Simulation summary

compound  case  functional  remark  result
Ge(111), with one H on each top Ge atom  etch step (*Ge)2GeF2 + HF(g) + HF(g) → (*Ge)GeF3 + *GeH + HF(g) (HF breaking the Ge-Ge back bond, with a second HF as the proton's relay; once the site has reacted with 1 HF), 1.25 nm² cell  HSE06-D3(BJ)//r2SCAN+rVV10  its k-points omit Γ, so the gap may be too wide  theoretical energy gap Eg of the thin slab with its surface states prior to the reaction 1.89 eV; HOMO level of the slab before the etch step (E_vac = 0) -5.38 eV; vacuum-referenced lowest unoccupied eigenvalue of the slab prior to the step -3.49 eV; theoretical gap between the highest occupied and lowest unoccupied levels of the thin slab at the TS, including surface states 1.53 eV; theoretical gap between the highest occupied and lowest unoccupied levels of the thin slab, surface states included, after the step and loss of any gaseous product 1.85 eV; top of the slab's occupied states relative to vacuum at the end of the step, with any evolved gas removed -5.64 eV
α-cristobalite SiO2(101) at a hydroxyl coverage of 4.9 nm⁻² (one OH per silanol Si)  reaction Y-O-H* + SiH3(NiPr2) → Y-O-SiH3* + HNiPr2 (next cycle's ligand exchange; following O-H* + YCp3 → O-Y(C5H5)2* + CpH and then O-Y(C5H5)2* + H2O → O-Y(C5H5)(OH)* + CpH and then O-Y(C5H5)(OH)* + H2O → O-Y(OH)2* + CpH; the grafted Y is bonded to three O and one OH of the surface), periodic cell with a 1.63 nm² cross section  r2SCAN+rVV10  a surface group had already gained or lost an atom, unlike in the equation; the reference surface relaxed to a lower form; the starting fragment isn't quite the equation's  theoretical initial band gap Eg of the thin slab with its surface states 5.56 eV; theoretical gap between the highest occupied and lowest unoccupied levels of the thin slab at the transition state (surface states included) 4.38 eV; theoretical E_gap (thin slab, incl. surface states, after reaction, any gas product removed) 5.58 eV